Be₃La₂As₂P₂ (Amm2) / PBEsol (remark: doubtful: it includes the strain energy of another functional's geometry) / E_form: -0.5 eV atom⁻¹